DFT results

With rev-vdW-DF2, we obtain for the reaction Ru(dmbd)(CO)3* → Ru(CH3C(CH2)C(CH2)CH2)(CO)3* + H* on Ru(10-15) precovered with 11.8 H per nm² (1.69 nm² cell, dmbd: 2,3-dimethylbutadiene) (remark: this method missed its lab check on clean surfaces' barriers; the clean surface was searched harder than the layer; it binds differently on the clean surface) a ΔEa,app (covered − clean), with gas-phase reference states of 3.15 eV.

Calculations on ZrO2 in space group Pca2₁ (No. 29) (biaxial strain 0% in the (101) film plane, domain-wall-free switching along the path that swaps polar and spacer layers) with LDA (remark: not checked against measurements) yield a spontaneous polarization Ps (half the switched charge along c) of 56.4 μC cm⁻².

Calculations on a Zn atom (bonded to 4 O at 1.89 to 2.14 Å) in non-crystalline In–Ga–Zn oxide with [In]:[Ga]:[Zn] = 2:3:1 (quenched, defect-free, sample ID 4) with HSE06 on r2SCAN geometries (remark: such values missed their lab check; a learned potential made the glass) yield a QCC C_Q for Zn-67 of 35.8 MHz.

With r2SCAN+rVV10, we obtain for the band of the bend of OH bonded to Si (the lower in wavenumber of 2 such; one mode per cell) at the reacting site after the step Hf-O-H* + InMe3 → Hf-O-InMe2* + CH4 (earlier: HfCl4 binds at O-H and loses Cl as HCl, then H2O replaces the grafted group's Cl with OH, releasing HCl (three times)) on (101)-oriented alpha-cristobalite SiO2 with 4.9 Q3 Si-OH surface sites per nm² (A_cell = 1.6 nm²) (remark: the product may have lower forms) a share of the assigned vibration in the band of 59 %.

Calculations on a surface Zn atom (bonded to 3 O, and to N of the adsorbate; 1.0 Å below the adsorbate-free surface's top heavy atom) beside the adsorbed product of the step O-H* + Ta(NMe2)5 → O-Ta(NMe2)4* + HNMe2 on hydroxylated wurtzite ZnO(0001), with 5.6 bridging OH per nm² (coverage 0.92 per nm²) with HSE06 ΔSCF on r2SCAN+rVV10 geometries (remark: its lab check passed, but had no case like this; the slab has an unscreened polarization field; the slab's own field lowers the top's lines by roughly 0.2 eV against the substrate's; its calibration, in a metal, may not carry over; the product may have lower forms) yield a Zn 2p3/2 binding energy (referenced to the vacuum level of the adsorbate-free surface, calibrated to one measured line) of 1024.10 eV.

Calculations on B migration by the interstitial mechanism in ZrN [Fm-3m] (at rest B takes a site of N and pushes that atom out, at the highest saddle for diffusion in three dimensions, B next to 1 N) with r2SCAN yield a QTAIM atomic charge q(B) of 0.26 e and a B Bader volume of 6.0 Å^3.

Calculations on an N vacancy with added H near the interface of SiO2 on the polar faces of GaN (5.9 Å into the GaN from interface 2, the N face, (000-1), of GaN against SiO2) with HSE06 (remark: one site in one model; an unsure charge correction; the passivant doesn't stay bonded at the defect; its depth differs with its charge; not checked against measurements) yield a H binding energy (positive if bound) relative to interstitial H 4.8 Å into GaN, Fermi level at the GaN VBM of 0.28 eV.

Calculations on SiH2I2* → SiH2I* + I* on the Si-terminated NiSi2(111) surface with 1.7 PF3/nm² preadsorbed (lateral cell area: 1.15 nm²) with harmonic transition-state theory on r2SCAN+rVV10//rev-vdW-DF2 (remark: the same calculation in rev-vdW-DF2 missed its lab check on clean surfaces' barriers; an adsorbed state may be short-lived; only an estimate, as no saddle converged) yield a log10 of the forward rate coefficient in s⁻¹ at 200 °C of 10.6, a log10 of the forward rate coefficient in s⁻¹ at 300 °C of 11.0, a log10 of the forward rate coefficient in s⁻¹ at 400 °C of 11.2 and a log10 of the reverse rate coefficient in s⁻¹ per surface site at 300 °C, for unit coverages of the reacting species of -1.4.